compound, symmetry, functional, remark, energy relative to the composition-weighted average of Al2O3 and V2O3 in their C2/m forms [meV atom⁻¹]
AlO6V3, No. 8, r²SCAN, doubtful: the cell and its end members may not have kept one structure, -98.98
AlO3V, No. 12, r²SCAN, doubtful: the cell and its end members may not have kept one structure, -28.68